When the band of the bend of GeH bonded to three Si (2 modes per cell) at the reacting site before the step Cl* + H* → HCl(g) (at neighbouring atoms of two dimers in one row (Ge-Cl and Ge-H)) on otherwise clean Si(001)-2×1 (2.4 nm² cell) is calculated with r2SCAN+rVV10, the mean harmonic wavenumber weighted by IR intensity is 555 cm^-1 and the harmonic band position after H → D exchange is 395 cm^-1.
We ran a mean-field microkinetic model on r2SCAN+rVV10//rev-vdW-DF2 (worse than guessing on published processes) on thermal ALD of Al3Ti on Al-terminated Al3Ti(110) using Ti(CH3)Cl3 and then Al(C2H5)3 (doses: 10 Pa for 2 s then 100 Pa for 10 s, with 5 s purges) (remark: this model missed its lab check; the model has no sink for the precursor's carbon, so any that stays limits growth; saturation is unsure, as dense layers rebuild the surface; self-limited growth, with solid TiC favoured) and found that its net Al growth per cycle at 300 °C is 1.1 atoms/nm² and its net Ti growth per cycle at 300 °C is 0.52 atoms/nm².
We ran RPBE//rev-vdW-DF2 on the reaction ZrCpCl2* → ZrCl2* + (Cp)* on Si-terminated ZrSi2(021) (axes c < a < b) (remark: this method puts whole depositions too far uphill) and found that its ΔE_rxn (species adsorbed separately) is 1.03 eV.
We ran transition-state theory on CCSD(T)//PBE0-D3(BJ) on the gas-phase reaction GeH3(NEt2) → GeH2 + HNEt2 (remark: not checked against measurements) and found that its log10 k_uni (s⁻¹) in the high-pressure limit at 200 °C is -10.3, its log10 k_uni (s⁻¹) in the high-pressure limit at 300 °C is -6.2 and its log10 k_uni (s⁻¹) in the high-pressure limit at 400 °C is -3.2.
When Ru(CH2C(CH)CH2) adsorbed on Ru(10-11) is calculated with optB88-vdW//rev-vdW-DF2 (remark: the same calculation in rev-vdW-DF2 missed its lab check), the formation energy w.r.t. Ru(s) + CH4(g) + H2(g) is 3.40 eV.
We ran DFT-LDA on rs-MgO (16-f.u. supercell, 2 Mg replaced with Be) (one quasi-random cell, (111) film clamped to the lattice of VN, space group P1, pseudocubic axes a ≤ b ≤ c) (remark: not checked against measurements; includes local shifts around the defects) and found that its average Mg polar off-centering along a is 0.006 angstrom, its average Mg polar off-centering along b is 0.022 angstrom, its average polar displacement of Mg along c is 0.021 angstrom and its ionic polarisation using formal charges is 16.1 μC/cm².
We ran transition-state theory on rev-vdW-DF2//r2SCAN+rVV10 on the reaction O-H* + AlMe3 → O-AlMe2* + CH4 (first ligand exchange) on a-InGaZnO4 surface, OH coverage 6.9 nm⁻² (surface supercell of 1.16 nm²) (remark: r2SCAN+rVV10 missed its lab check on barriers; one patch of a glass that a learned potential made) and found that its log10 k (s⁻¹) for barrier crossing from the adsorbed state, 100 °C is 8.6, its log10 k (s⁻¹) for barrier crossing from the adsorbed state, 200 °C is 9.4, its log10 k (s⁻¹) for barrier crossing from the adsorbed state, 300 °C is 10.0 and its log10 k (s⁻¹) for barrier crossing from the adsorbed state, 400 °C is 10.3.
When hexagonal ZnHf5Sb3 (No. 193) (r2SCAN-relaxed structure) is calculated with LAK, the G/A (ballistic) across (0001) is 0.284 ×10¹⁵ S/m², the G/A (ballistic) across (10-10) is 0.269 ×10¹⁵ S/m², the G/A (ballistic) across (11-20) is 0.271 ×10¹⁵ S/m² and the G/A (ballistic) across (10-11) is 0.293 ×10¹⁵ S/m².
We ran transition-state theory on HSE06-D3(BJ)//r2SCAN+rVV10 on the reaction O-H* + MoCl5 → O-MoCl4* + HCl at a full inhibitor layer of hexafluoroacetylacetone (enol) (bound by Hhfac + OH* → C5HO2F6* + H2O; 2.7 per nm²), less one molecule per cell, on amorphous Al2O3 with 7.2×10¹⁴ OH/cm² (surface cell area 1.11 nm², p = 10 Pa) (remark: not checked against measurements; one patch of a glass that a learned potential made; the slab has a lower form; with estimated vibrations) and found that its log10 of the site-normalized net reaction rate in s⁻¹ at 250 °C, with competing channels neglected is -0.2, its log10 of the site-normalized net reaction rate in s⁻¹ at 400 °C, with competing channels neglected is -0.6 and its log10 of the site-normalized net reaction rate in s⁻¹ at 550 °C, with competing channels neglected is -0.8.
When the gas-phase dissociative electron attachment e⁻ + CF3OCF=CF2 → CF3OCCF2 + F⁻ (parent molecule: perfluoro(methyl vinyl ether)) is calculated with B2GP-PLYP-D3(BJ)//ωB97X-D3(BJ) (remark: not checked against measurements), the reaction threshold energy from thermochemistry at 0 K is 1.84 eV.
We ran DFT-LDA on rutile TiO2 with 1 Mg for Ti and 1 O vacancy in 8 formula units (lowest arrangement found, (110) film at +2% biaxial strain, space group P1) (remark: not checked against measurements; for one orientation of the dopants) and found that its total-energy difference (strained minus stress-free cell) is 34.0 meV per formula unit and its ⟨σ∥⟩ (tension positive) is 7.8 GPa.
When Ni on Si's site in 4H-SiC (P63mc) (on the hexagonal site of Si, net spin 2 μB at charge 0 and 3 μB at charge -1) is calculated with HSE06 hybrid DFT (remark: such values missed their lab check), the emission linewidth at 0 K for electron capture by the 0 charge state is 0.36 eV and the full width at half maximum of the emission band at 0 K for hole capture at charge -1 is 0.33 eV.